InGaNAs (R3m, rhombohedral) by DFT-PBE (remark: doubtful) -> density of states within about 0.4 eV of the Fermi level 0.091 states/eV per atom
TaNbN2 (Pmm2, orthorhombic), Sb incorporated on the Ta sublattice, -1% biaxial strain in the (010) plane ({11-20} of the parent hexagonal lattice), 12.5% Sb doping by DFT-PBE -> density of states within about 0.4 eV of the Fermi level 0.090 states/eV per atom
CaLa3Sn2 (P-3m1) by DFT-PBEsol -> density of states within about 0.4 eV of the Fermi level 1.082 states/eV per atom
CSi3 (R3m), Sb substituting for C, 1 in 7 by PBE+D3(BJ) -> density of states within about 0.4 eV of the Fermi level 0.184 states/eV per atom
NbMo2S3Se3 (P3m1, trigonal), neutral S-site vacancy (site 1 of 3), 36 atoms/cell by PBE+D3(BJ) -> density of states within about 0.4 eV of the Fermi level 0.254 states/eV per atom
TaNbRu2 (P4/mmm, tetragonal), W incorporated on the Ta sublattice, sublattice concentration 1/8 by RPBE -> density of states within about 0.4 eV of the Fermi level 0.864 states/eV per atom
Ta3WMo2 (Amm2), neutral Ta-on-Mo antisite (8-fold site), 24-atom cell by DFT-r2SCAN -> density of states within about 0.4 eV of the Fermi level 0.709 states/eV per atom
Ta3NbC4 (P4/mmm, tetragonal), neutral Ta-site vacancy (site 2 of 2), 32 atoms/cell by DFT-PBE -> density of states within about 0.4 eV of the Fermi level 0.315 states/eV per atom